Crystal, Symmetry, Case, expt., Method, Remark, Formation energy [eV/atom]
Ga4TeSe2S, P3m1, -, -, PBE+D3(BJ), -, -0.5
W4SSe7, P3m1, -, -, PET-OMat-S (machine-learned potential), doubtful: it includes the strain energy of another functional's geometry, -0.6
antiperovskite InLa3C, -, -, -, PET-MAD-S 1.6 (machine-learned potential), -, -0.5
Zr2Hf4CS5, Cm, -, -, MACE-MPA-0 (machine-learned potential), -, -1.3
GeSSe, Pc, -, -, SevenNet-0 (machine-learned potential), doubtful: it relaxed to a cell whose proportions differ from the given one's by over 8%, -0.3
PbSiCSn, P3m1, -, -, GGA-PBE, -, 0.1
Mo2TaS5Se, -, sheet, -, SCAN, doubtful: it includes the strain energy of another functional's geometry, -1.0
Pd6CoMn, P4/mmm, -, -, GGA-PBEsol, -, -0.1
GeSi5, Imm2, -, -, LDA, -, 0.0
Bi2GaAu, P4/mmm, -, -, vdW-DF-cx, -, 0.1
W2Ta2HfC5, Imm2, -, -, PET-OMat-S (machine-learned potential), -, -0.4
LuGaO3, Imm2, -, -, RPBE, doubtful: it includes the strain energy of another functional's geometry, -2.3
BiSbTe3, P2/m, -, -, MACE-MPA-0 (machine-learned potential), doubtful: it includes the strain energy of another functional's geometry, -0.2
PdCo2RuSi8, Pmmm, -, -, GGA-PBEsol, -, -0.5
Mn3Ge, P63/mmc, -, -, GGA-PBE, -, -0.1
B2NAs, P-4m2, -, -, PW91, -, -0.1
Ge2Ga2S5, P-3m1, -, -, LDA, doubtful: it includes the strain energy of another functional's geometry, -0.5
MgGeSe2, P3m1, -, -, GGA-PBE, -, -0.7
Zr3HfN4, P-6m2, -, -, r²SCAN, -, -2.0
Nb2Se3Te, P3m1, -, -, PBE+D3(BJ), -, -0.7
W4TaGe3Si7, Cm, -, -, GGA-PBEsol, -, -0.3
Sn3CoRbO8, Cm, -, -, PBE+U, -, -1.9
Zr2SiGeTe8, Pmmm, -, -, GGA-PBEsol, -, -0.2
GeZn2PAs, P4mm, -, -, GGA-PBE, -, 0.1
CoFe7, Pmmm, -, -, GGA-PBEsol, doubtful: it includes the strain energy of another functional's geometry, 0.1
VWS4, P-6m2, -, -, WC, doubtful: it includes the strain energy of another functional's geometry, -1.1
Ga3N2P, P3m1, -, -, GGA-PBE, doubtful: it includes the strain energy of another functional's geometry, -0.2
PdFeDy, Pnma, -, -, GGA-PBE, -, -0.3
Al3In2As5, R3m, -, -, SevenNet-0 (machine-learned potential), -, -0.4
Zn15ZrEu4, R-3m, -, -, PBE+U, -, -0.1
cubic germanium monosulfide, Fm-3m, -, "GeS (Pnma): formation enthalpy -69 kJ/mol, or -0.358 eV/atom (298 K)", r²SCAN+rVV10, -, -0.2
TaW5Mo2, Pm, -, -, MACE-MPA-0 (machine-learned potential), -, -0.1